{"compound": "Tc7MoZr2Sc2", "space_group": "#160", "method": "a calculation of the electrons' pair interaction (RPA screening on LDA's bands)", "Coulomb parameter μ": 0.33}